hexagonal TlTaW₂Te₆ (P6̄2m) | r²SCAN+rVV10 | total magnetic moment per atom: 0.00 μ_B/atom
hexagonal Ni₃GaGe₂ (P6/mmm) | DFT (r2SCAN) | total magnetic moment per atom: 0.00 μ_B/atom
rhombohedral LiBa₃CeMgCd₄As₇ (R3m) | DFT (r2SCAN) | total magnetic moment per atom: 0.00 μ_B/atom
WTe2 (Pnma) | DFT (r2SCAN) | total magnetic moment per atom: 0.00 μ_B/atom